Calculated properties

PrAu2Al3 (space group P6/mmm, #191) by DFT (r2SCAN) => resistivity ρ at 300 K 14.4 μΩ-cm
Rh6Sn5Bi (space group P31m, #157) by DFT (r2SCAN) => resistivity ρ at 300 K 22.4 μΩ-cm